With rev-vdW-DF2, we obtain for Ru(C2H4)Cp(CO)2 adsorbed on Ru(10-15) (remark: some starts fell apart, so it may be short-lived) a shortest Ru-Ru bond length at the adsorbate/surface interface of 2.67 angstrom, a shortest C-Ru distance (adsorbate C, surface Ru) of 2.06 angstrom, a shortest O-Ru distance (adsorbate O, surface Ru) of 2.23 angstrom, a maximum Ru–C bond distance in the adsorbate of 2.52 angstrom, a longest intra-adsorbate C-C bond length of 1.48 angstrom and a maximum C–O bond distance in the adsorbate of 1.25 angstrom.